Relaxed structures from a DFT study of these cases:
- a Ga vacancy with added H near the interface of amorphous SiO2 on β-Ga2O3(-201)
- a Ga vacancy near the interface of amorphous SiO2 on β-Ga2O3(-201)

They can include metastable forms and reference structures, such as a clean host or a free molecule. Learned potentials proposed many of the starting structures, and made any amorphous part.

A periodic cell (Ga59HO156Si33), relaxed in r2SCAN:
249
Lattice="10.5862 0 0 0.3246 10.5813 0 0 0 27.0751" pbc="T T T"
Ga 4.096 6.84 0.308
Ga 7.99 0.591 0.383
Ga 10.258 2.889 0.653
Ga 1.755 4.763 0.699
O 9.779 1.104 0.848
O 3.511 5.163 0.842
O 5.82 7.172 0.912
O 8.044 9.392 0.902
O 1.425 3.023 1.119
O 8.966 6.537 1.061
O 2.074 0.328 1.226
Ga 6.373 8.837 1.342
O 10.761 8.885 1.272
O 6.93 1.637 1.418
O 3.031 7.997 1.393
O 4.113 2.376 1.493
O 6.286 4.47 1.474
O 5.13 10.11 1.534
O 9.06 3.858 1.581
O 0.83 5.975 1.7
Ga 4.547 4.096 2.232
Ga 0.145 0.07 2.288
Ga 7.437 3.229 2.321
Ga 6.58 6.104 2.341
Ga 9.033 8.449 2.277
Ga 5.316 1.2 2.364
Ga 2.46 2.085 2.416
Ga 1.477 7.541 2.445
Ga 3.522 9.601 2.431
Ga 9.686 5.457 2.551
O 7.2 7.989 2.987
O 0.781 1.518 3.318
O 1.707 9.31 3.338
O 9.521 10.042 3.272
O 2.971 3.675 3.399
O 5.074 5.673 3.398
O 10.037 7.278 3.426
O 3.486 0.742 3.468
O 5.767 2.863 3.466
O 7.944 5.301 3.459
O 6.365 0.082 3.648
O 8.525 2.259 3.657
O 10.712 4.366 3.736
O 4.541 8.528 3.687
O 2.322 6.526 3.798
Ga 8.032 0.588 4.19
Ga 10.218 2.672 4.213
Ga 1.835 4.812 4.245
Ga 4.044 6.865 4.288
Ga 6.198 9.028 4.285
Ga 1.532 9.42 5.237
Ga 3.4 0.927 5.318
Ga 5.572 3.068 5.28
Ga 7.752 5.214 5.308
Ga 9.925 7.317 5.299
O 5.085 1.389 5.884
O 7.265 3.535 5.859
O 9.442 5.646 5.892
O 1.022 7.766 5.856
O 3.211 9.827 5.857
O 0.031 0.036 6.002
O 6.566 6.411 6.035
O 8.708 8.498 6.005
O 7.873 0.696 6.064
O 2.23 2.142 6.056
O 10.065 2.8 6.077
O 4.411 4.255 6.068
O 1.656 4.916 6.101
O 3.845 7.027 6.127
O 6.01 9.15 6.104
Ga 9.378 10.029 7.048
Ga 6.091 0.338 7.139
Ga 0.673 1.562 7.075
Ga 8.28 2.457 7.089
Ga 2.862 3.67 7.107
Ga 10.473 4.552 7.122
Ga 5.034 5.779 7.122
Ga 2.057 6.662 7.101
Ga 7.195 7.901 7.132
Ga 4.23 8.782 7.138
O 9.471 1.199 8.1
O 1.077 3.306 8.138
O 3.251 5.406 8.119
O 0.502 6.092 8.124
O 5.45 7.54 8.129
O 2.672 8.193 8.122
O 7.604 9.649 8.11
O 4.845 10.338 8.127
O 6.758 1.86 8.171
O 8.919 3.957 8.152
O 1.684 0.485 8.295
O 3.893 2.598 8.337
O 6.079 4.699 8.306
O 10.399 8.954 8.251
O 8.216 6.817 8.371
Ga 3.356 0.939 8.936
Ga 5.568 3.046 8.942
Ga 9.92 7.285 8.889
Ga 1.5 9.391 8.85
Ga 7.75 5.133 8.973
Ga 9.303 1.298 9.943
Ga 0.914 3.436 10.012
Ga 3.1 5.52 9.98
Ga 5.326 7.643 10.005
Ga 7.407 9.723 9.985
O 0.397 1.755 10.54
O 4.809 5.938 10.46
O 9.115 10.202 10.47
O 2.61 3.849 10.571
O 6.974 8.085 10.636
O 9.959 7.448 10.699
O 4.169 8.873 10.715
O 1.365 9.496 10.692
O 5.973 0.336 10.827
O 3.149 1.095 10.762
O 5.452 3.117 10.802
O 10.319 4.603 10.832
O 7.495 4.904 10.769
O 2.01 6.738 10.79
O 8.296 2.239 11.251
Ga 10.259 9.123 11.555
Ga 5.763 4.817 11.706
Ga 0.373 6.19 11.738
Ga 1.502 0.703 11.833
Ga 2.653 8.302 11.77
Ga 8.769 4.192 11.941
Ga 4.691 10.409 11.903
Ga 6.42 1.836 11.982
Ga 3.549 2.796 11.955
H 6.868 6.866 12.037
O 10.403 0.225 12.611
O 6.296 6.36 12.655
O 2.954 9.993 12.67
O 4.727 1.542 12.768
O 4.208 4.39 12.798
O 0.845 7.87 12.82
Ga 9.092 1.421 12.916
O 1.927 2.297 12.881
O 9.156 5.87 12.88
O 1.423 5.136 12.975
O 3.673 7.273 13.034
O 6.926 3.63 13.138
O 9.16 9.011 13.054
O 5.725 9.364 13.172
O 7.43 0.806 13.35
O 9.681 3.109 13.3
Ga 3.097 5.647 13.537
Ga 7.504 9.553 13.477
Ga 0.835 3.532 13.708
Ga 5.39 7.637 13.717
Si 8.518 6.514 14.256
O 7.45 7.787 14.301
Si 0.567 7.918 14.438
Si 6.98 3.868 14.78
O 0.902 9.411 14.934
O 7.807 5.256 15.04
O 9.81 7.186 15.007
O 1.676 6.897 15.062
O 0.762 4.195 15.421
O 4.941 7.229 15.418
O 7.667 2.579 15.507
O 5.507 3.994 15.484
O 9.274 0.434 15.588
O 3.158 5.182 15.611
Si 1.51 5.519 15.915
Si 0.495 10.471 16.072
O 1.16 1.171 16.277
Si 8.119 1.298 16.368
O 3.236 2.823 16.411
Si 4.184 4.125 16.381
Si 4.912 8.057 16.764
O 3.96 9.397 16.802
O 6.871 0.384 16.872
O 6.44 8.508 17.133
Si 2.126 2.031 17.281
O 0.968 5.923 17.36
O 0.502 9.592 17.421
O 8.915 1.741 17.695
O 4.484 4.611 17.907
O 4.277 7.184 17.99
Si 6.784 9.83 17.991
O 3.043 1.078 18.186
O 8.078 4.155 18.167
O 1.299 2.96 18.328
Si 3.836 10.134 18.258
Si 10.775 6.282 18.733
O 9.152 6.435 18.681
Si 4.876 5.931 18.8
O 6.478 6.149 18.81
O 5.387 10.153 18.809
Si 8.439 2.74 18.851
Si 1.013 9.227 18.911
O 8.028 9.572 19.007
Si 7.906 5.481 19.086
O 2.607 9.456 19.097
O 0.763 7.677 19.261
O 7.072 2.197 19.547
Si 0.615 3.464 19.72
O 0.545 5.078 19.737
O 9.704 2.856 19.847
O 10.59 10.114 19.838
O 4.296 5.911 20.312
Si 9.037 9.824 20.259
O 7.911 4.991 20.629
Si 6.958 1.562 21.047
O 8.143 0.481 21.107
O 1.388 3.066 21.06
O 5.516 0.869 21.293
O 9.112 8.576 21.295
O 3.326 10.281 21.717
Si 4.391 5.601 21.92
Si 7.306 4.368 22.003
O 3.552 2.303 22.133
O 7.33 2.75 22.072
O 5.741 4.741 22.14
Si 4.146 0.82 22.156
Si 2.344 3.339 22.327
O 3.035 4.8 22.328
O 0.888 8.795 22.535
Si 9.825 8.671 22.757
Si 2.167 9.785 22.809
O 4.509 6.884 22.909
O 8.268 4.934 23.161
O 1.191 0.596 23.279
O 9.285 10.022 23.494
O 9.31 7.364 23.567
O 4.534 0.537 23.701
O 1.496 3.095 23.716
O 3.059 9.2 24.021
Si 8.264 6.233 24.124
O 6.724 6.642 24.249
Si 0.94 1.722 24.388
Si 5.215 7.19 24.372
O 5.531 8.774 24.624
Si 4.402 9.9 24.642
O 9.948 1.606 24.751
Si 9.008 0.251 24.893
O 8.714 5.809 25.602
O 4.277 6.695 25.578
O 7.689 0.734 25.661
O 1.694 1.414 25.805
O 9.927 9.694 25.907
O 4.09 10.451 26.134
O 0.233 7.222 26.314
O 1.804 9.365 26.335
Si 2.265 0.156 26.671
O 10.702 4.628 26.716
Si 0.371 8.774 26.696
Si 9.781 6.037 26.769

A periodic cell (Ga59HO156Si33), relaxed in r2SCAN:
249
Lattice="10.5862 0 0 0.3246 10.5813 0 0 0 27.0751" pbc="T T T"
Ga 4.125 6.855 0.314
Ga 8.019 0.603 0.387
Ga 10.293 2.896 0.649
Ga 1.787 4.775 0.693
O 9.81 1.113 0.845
O 3.544 5.177 0.845
O 5.852 7.184 0.912
O 8.075 9.403 0.907
O 1.461 3.036 1.114
O 8.989 6.536 1.058
O 2.094 0.334 1.227
Ga 6.403 8.849 1.34
O 10.784 8.889 1.273
O 6.968 1.65 1.427
O 3.063 8.013 1.395
O 4.149 2.389 1.487
O 6.326 4.484 1.471
O 5.162 10.123 1.531
O 9.102 3.865 1.588
O 0.867 5.987 1.698
Ga 4.587 4.104 2.228
Ga 0.184 0.082 2.285
Ga 7.473 3.245 2.322
Ga 6.62 6.116 2.338
Ga 9.065 8.468 2.281
Ga 5.347 1.218 2.359
Ga 2.501 2.101 2.411
Ga 1.512 7.553 2.446
Ga 3.556 9.614 2.43
Ga 9.726 5.468 2.545
O 7.236 8.002 2.988
O 0.82 1.534 3.312
O 1.741 9.321 3.338
O 9.556 10.061 3.271
O 3.013 3.686 3.401
O 5.115 5.686 3.398
O 10.079 7.294 3.418
O 3.521 0.751 3.466
O 5.806 2.88 3.468
O 7.987 5.319 3.462
O 6.398 0.098 3.646
O 8.563 2.284 3.662
O 0.17 4.39 3.742
O 4.576 8.541 3.686
O 2.363 6.542 3.801
Ga 8.065 0.611 4.177
Ga 10.261 2.691 4.202
Ga 1.884 4.825 4.247
Ga 4.088 6.877 4.289
Ga 6.232 9.044 4.279
Ga 1.582 9.425 5.238
Ga 3.449 0.933 5.314
Ga 5.62 3.087 5.281
Ga 7.801 5.235 5.309
Ga 9.976 7.329 5.285
O 5.132 1.406 5.881
O 7.311 3.559 5.869
O 9.495 5.662 5.897
O 1.069 7.771 5.861
O 3.258 9.835 5.86
O 0.081 0.049 5.992
O 6.605 6.423 6.036
O 8.758 8.506 6.002
O 7.918 0.726 6.052
O 2.29 2.149 6.064
O 10.126 2.821 6.069
O 4.463 4.268 6.085
O 1.728 4.925 6.108
O 3.897 7.035 6.134
O 6.048 9.163 6.1
Ga 9.417 10.057 7.027
Ga 6.134 0.367 7.138
Ga 0.73 1.567 7.065
Ga 8.327 2.475 7.085
Ga 2.928 3.673 7.123
Ga 10.538 4.544 7.103
Ga 5.086 5.788 7.136
Ga 2.133 6.665 7.1
Ga 7.224 7.928 7.12
Ga 4.275 8.798 7.153
O 9.536 1.229 8.077
O 1.152 3.317 8.132
O 0.577 6.081 8.111
O 5.501 7.553 8.148
O 2.714 8.204 8.12
O 7.664 9.686 8.079
O 4.895 10.355 8.124
O 6.806 1.886 8.178
O 8.979 3.967 8.154
O 3.329 5.431 8.165
O 10.448 8.967 8.222
O 1.73 0.49 8.3
O 6.108 4.714 8.341
O 8.254 6.801 8.317
O 3.95 2.605 8.359
Ga 9.964 7.284 8.725
Ga 3.403 0.945 8.945
Ga 1.544 9.399 8.853
Ga 5.617 3.054 8.996
Ga 7.788 5.125 8.963
Ga 9.403 1.352 9.922
Ga 1.033 3.442 10.004
Ga 3.216 5.56 10.036
Ga 5.44 7.679 10.042
Ga 7.487 9.813 9.962
O 9.217 10.252 10.399
O 0.484 1.784 10.548
O 7.147 8.105 10.479
O 2.708 3.882 10.595
O 4.908 6.011 10.609
O 9.869 7.362 10.602
O 4.209 8.876 10.675
O 1.363 9.425 10.684
O 6.013 0.382 10.796
O 3.194 1.106 10.767
O 10.412 4.59 10.815
O 7.573 4.926 10.773
O 2.016 6.734 10.798
O 5.524 3.176 10.851
H 8.917 7.323 10.864
O 8.359 2.249 11.244
Ga 10.286 9.236 11.628
Ga 2.697 8.314 11.734
Ga 0.428 6.144 11.769
Ga 1.536 0.745 11.893
Ga 8.862 4.122 11.881
Ga 5.914 4.919 11.852
Ga 4.694 10.422 11.867
Ga 6.448 1.852 12.005
Ga 3.632 2.834 11.976
O 8.795 8.658 12.532
O 10.451 0.215 12.646
O 2.961 9.982 12.654
O 4.757 1.529 12.776
O 4.279 4.424 12.838
O 9.138 5.799 12.799
O 0.734 7.86 12.78
Ga 9.131 1.398 12.918
O 2.002 2.319 12.905
O 1.456 5.118 13.017
O 6.569 6.338 12.994
O 3.676 7.262 13.031
O 5.711 9.312 13.063
O 6.903 3.562 13.152
O 7.48 0.739 13.321
O 9.719 3.079 13.296
Ga 7.492 9.499 13.425
Ga 3.132 5.633 13.576
Ga 0.863 3.5 13.731
Ga 5.39 7.629 13.768
Si 8.106 6.511 13.963
Si 0.377 7.876 14.388
O 7.322 7.952 14.543
O 9.512 7.234 14.737
Si 6.921 3.853 14.795
O 0.723 9.357 14.911
O 7.752 5.234 14.998
O 1.412 6.843 15.075
O 4.779 7.259 15.438
O 7.586 2.554 15.526
O 5.431 3.985 15.489
O 0.71 4.112 15.451
O 9.188 0.407 15.61
O 3.068 5.202 15.608
Si 1.401 5.467 15.929
Si 0.411 10.434 16.072
O 1.091 1.129 16.264
Si 8.04 1.278 16.391
O 3.142 2.833 16.398
Si 4.104 4.128 16.379
Si 4.803 8.062 16.794
O 3.86 9.407 16.84
O 6.793 0.374 16.908
O 6.328 8.5 17.181
Si 2.037 2.025 17.267
O 0.88 5.867 17.381
O 0.459 9.549 17.413
O 8.854 1.724 17.708
O 4.395 4.61 17.904
O 4.184 7.18 18.025
Si 6.695 9.823 18.022
O 2.965 1.095 18.187
O 8.04 4.146 18.175
O 1.206 2.949 18.317
Si 3.755 10.153 18.288
O 9.088 6.437 18.706
Si 4.808 5.92 18.804
O 6.412 6.125 18.786
Si 10.708 6.263 18.755
O 5.303 10.172 18.84
Si 8.389 2.73 18.862
Si 0.952 9.208 18.916
O 7.938 9.554 19.038
Si 7.842 5.473 19.086
O 2.532 9.476 19.135
O 0.723 7.654 19.263
O 7.021 2.195 19.563
Si 0.554 3.449 19.727
O 0.475 5.063 19.764
O 10.514 10.096 19.821
O 9.646 2.837 19.868
O 4.264 5.885 20.328
Si 8.971 9.808 20.269
O 7.837 4.99 20.632
O 8.104 0.474 21.12
Si 6.924 1.558 21.061
O 1.349 3.056 21.057
O 5.489 0.857 21.307
O 9.07 8.566 21.309
O 3.303 10.275 21.718
Si 4.358 5.587 21.935
Si 7.266 4.361 22.015
O 3.521 2.305 22.106
O 7.302 2.744 22.086
Si 4.113 0.823 22.156
O 5.699 4.719 22.177
Si 2.31 3.335 22.319
O 2.995 4.798 22.338
O 0.867 8.789 22.526
Si 9.805 8.665 22.759
Si 2.147 9.776 22.809
O 4.492 6.877 22.914
O 8.246 4.932 23.158
O 1.17 0.585 23.282
O 9.273 10.017 23.499
O 9.304 7.356 23.574
O 4.485 0.56 23.708
O 1.476 3.086 23.714
O 3.041 9.193 24.021
Si 8.257 6.226 24.127
O 6.719 6.644 24.261
Si 0.93 1.713 24.39
Si 5.211 7.198 24.365
O 5.527 8.787 24.583
Si 4.386 9.9 24.633
O 9.94 1.604 24.758
Si 9.004 0.248 24.895
O 8.72 5.794 25.6
O 4.28 6.721 25.584
O 7.688 0.729 25.67
O 1.695 1.408 25.803
O 9.935 9.697 25.909
O 4.095 10.437 26.135
O 0.236 7.226 26.305
O 1.812 9.363 26.34
Si 2.273 0.154 26.672
O 10.727 4.636 26.714
Si 0.377 8.775 26.695
Si 9.792 6.035 26.761

A periodic cell (Ga59HO156Si33), relaxed in r2SCAN:
249
Lattice="10.5862 0 0 0.3246 10.5813 0 0 0 27.0751" pbc="T T T"
Ga 4.122 6.859 0.313
Ga 8.019 0.606 0.386
Ga 10.293 2.9 0.646
Ga 1.786 4.779 0.689
O 9.81 1.117 0.842
O 3.543 5.179 0.842
O 5.852 7.187 0.907
O 8.074 9.407 0.906
O 1.463 3.038 1.109
O 8.985 6.539 1.058
O 2.092 0.338 1.224
Ga 6.402 8.852 1.337
O 10.782 8.89 1.271
O 6.967 1.655 1.423
O 3.06 8.017 1.39
O 4.149 2.393 1.488
O 6.324 4.487 1.467
O 5.162 10.127 1.527
O 9.102 3.87 1.581
O 0.863 5.994 1.687
Ga 4.585 4.114 2.228
Ga 0.184 0.086 2.283
Ga 7.475 3.25 2.318
Ga 6.622 6.12 2.334
Ga 9.065 8.47 2.281
Ga 5.349 1.218 2.36
Ga 2.496 2.104 2.41
Ga 1.508 7.556 2.442
Ga 3.556 9.616 2.426
Ga 9.726 5.473 2.545
O 7.235 8.003 2.983
O 0.818 1.539 3.308
O 1.743 9.327 3.332
O 9.557 10.064 3.265
O 3.014 3.688 3.398
O 5.115 5.69 3.393
O 10.08 7.296 3.417
O 3.522 0.758 3.46
O 5.806 2.884 3.463
O 7.985 5.316 3.455
O 6.399 0.099 3.642
O 8.564 2.287 3.655
O 0.175 4.391 3.731
O 4.577 8.543 3.679
O 2.365 6.54 3.788
Ga 8.067 0.614 4.173
Ga 10.259 2.697 4.202
Ga 1.884 4.828 4.248
Ga 4.085 6.881 4.286
Ga 6.234 9.043 4.276
Ga 1.583 9.434 5.231
Ga 3.447 0.942 5.309
Ga 5.621 3.094 5.276
Ga 7.803 5.239 5.304
Ga 9.978 7.336 5.29
O 1.077 7.779 5.846
O 5.131 1.413 5.873
O 7.312 3.563 5.863
O 9.496 5.665 5.883
O 3.26 9.843 5.854
O 0.083 0.066 5.972
O 7.918 0.734 6.044
O 6.609 6.428 6.029
O 8.751 8.519 5.979
O 2.293 2.164 6.053
O 10.124 2.836 6.067
O 4.469 4.274 6.083
O 1.732 4.933 6.106
O 3.893 7.038 6.127
O 6.045 9.164 6.094
Ga 9.424 10.061 7.011
Ga 6.135 0.372 7.118
Ga 0.731 1.582 7.055
Ga 8.329 2.488 7.084
Ga 2.929 3.684 7.12
Ga 10.531 4.567 7.112
Ga 5.092 5.798 7.131
Ga 2.124 6.674 7.102
Ga 7.237 7.927 7.115
Ga 4.281 8.799 7.141
O 9.537 1.241 8.063
O 1.152 3.326 8.127
O 0.565 6.103 8.097
O 5.499 7.552 8.135
O 2.721 8.213 8.114
O 7.657 9.694 8.056
O 4.901 10.359 8.123
O 6.81 1.885 8.178
O 8.972 3.983 8.157
O 3.337 5.432 8.161
O 10.455 8.979 8.193
O 1.736 0.507 8.284
O 6.12 4.727 8.344
O 8.265 6.827 8.329
O 3.959 2.613 8.357
Ga 9.971 7.308 8.81
Ga 1.544 9.413 8.831
Ga 3.407 0.952 8.943
Ga 5.629 3.065 8.991
Ga 7.798 5.161 8.978
Ga 9.39 1.344 9.904
Ga 7.462 9.844 9.916
Ga 1.026 3.437 9.995
Ga 3.254 5.534 10.029
Ga 5.425 7.675 10.02
O 9.199 10.247 10.366
O 0.461 1.786 10.547
O 7.085 8.168 10.506
O 2.705 3.869 10.587
O 4.936 6.003 10.612
O 10.056 7.432 10.607
O 4.226 8.887 10.69
O 1.417 9.48 10.669
O 6.013 0.391 10.817
O 3.189 1.102 10.766
O 10.405 4.592 10.796
O 7.566 4.917 10.791
O 2.109 6.728 10.815
O 5.536 3.182 10.85
O 8.348 2.241 11.239
Ga 10.272 9.13 11.518
Ga 0.441 6.194 11.666
H 8.072 8.211 11.709
Ga 2.709 8.322 11.736
Ga 1.501 0.701 11.854
Ga 8.879 4.119 11.871
Ga 5.91 4.918 11.88
Ga 4.699 10.431 11.878
Ga 6.451 1.868 12.014
Ga 3.604 2.817 11.975
O 8.642 8.649 12.422
O 10.404 0.13 12.597
O 2.962 9.989 12.665
O 4.758 1.542 12.78
O 4.252 4.422 12.829
O 9.089 5.795 12.811
O 0.735 7.883 12.784
Ga 9.147 1.373 12.872
O 1.969 2.299 12.883
O 1.418 5.139 12.978
O 6.557 6.349 13.032
O 3.676 7.272 13.05
O 5.688 9.346 13.132
O 6.882 3.561 13.169
O 7.496 0.742 13.343
O 9.713 3.061 13.278
Ga 3.098 5.64 13.545
Ga 7.458 9.539 13.521
Ga 0.854 3.51 13.699
Ga 5.369 7.642 13.783
Si 8.083 6.495 14.004
Si 0.387 7.859 14.382
O 7.345 7.969 14.577
O 9.523 7.195 14.71
Si 6.905 3.838 14.813
O 0.695 9.343 14.924
O 7.731 5.223 15.033
O 1.434 6.841 15.068
O 0.703 4.118 15.422
O 7.578 2.544 15.541
O 5.415 3.962 15.5
O 4.802 7.25 15.461
O 9.162 0.377 15.632
O 3.062 5.193 15.607
Si 1.399 5.462 15.921
Si 0.391 10.419 16.086
O 1.067 1.118 16.267
Si 8.027 1.268 16.407
O 3.121 2.82 16.397
Si 4.085 4.114 16.381
Si 4.801 8.053 16.817
O 6.772 0.371 16.921
O 3.856 9.395 16.854
O 6.322 8.495 17.214
Si 2.017 2.013 17.267
O 0.86 5.864 17.367
O 0.455 9.536 17.426
O 8.846 1.709 17.722
O 4.375 4.593 17.909
O 4.171 7.166 18.036
Si 6.681 9.825 18.044
O 2.94 1.083 18.191
O 8.041 4.134 18.181
O 1.187 2.942 18.313
Si 3.742 10.146 18.3
Si 10.693 6.256 18.746
O 9.073 6.434 18.7
Si 4.795 5.901 18.807
O 6.399 6.103 18.781
Si 8.383 2.72 18.873
Si 0.945 9.196 18.929
O 5.288 10.177 18.857
Si 7.833 5.463 19.086
O 2.526 9.462 19.15
O 7.928 9.562 19.054
O 0.713 7.641 19.267
O 7.014 2.19 19.574
Si 0.545 3.443 19.727
O 0.46 5.056 19.754
O 10.511 10.088 19.832
O 9.64 2.826 19.88
O 4.257 5.87 20.333
Si 8.967 9.808 20.282
O 7.831 4.987 20.634
O 8.107 0.476 21.133
Si 6.922 1.555 21.074
O 1.349 3.058 21.052
O 5.49 0.85 21.32
O 9.063 8.562 21.317
O 3.301 10.272 21.72
Si 4.355 5.583 21.941
Si 7.263 4.36 22.02
O 3.518 2.304 22.1
O 7.3 2.743 22.096
Si 4.109 0.821 22.159
O 5.697 4.717 22.184
Si 2.308 3.333 22.318
O 2.992 4.796 22.347
O 0.865 8.785 22.527
Si 9.803 8.661 22.764
Si 2.145 9.772 22.811
O 4.49 6.876 22.913
O 8.245 4.932 23.16
O 1.165 0.581 23.281
O 9.272 10.014 23.502
O 9.304 7.353 23.581
O 4.474 0.565 23.714
O 1.472 3.082 23.711
O 3.038 9.19 24.022
Si 8.254 6.224 24.132
O 6.717 6.645 24.261
Si 0.927 1.71 24.389
Si 5.21 7.2 24.364
O 5.526 8.789 24.577
Si 4.382 9.899 24.635
O 9.938 1.603 24.758
Si 9 0.249 24.896
O 8.714 5.791 25.604
O 4.278 6.725 25.582
O 7.684 0.732 25.669
O 1.696 1.407 25.799
O 9.929 9.699 25.912
O 4.092 10.432 26.137
O 0.23 7.228 26.3
O 1.806 9.365 26.336
Si 2.269 0.153 26.67
O 10.727 4.637 26.709
Si 0.372 8.775 26.694
Si 9.79 6.035 26.762
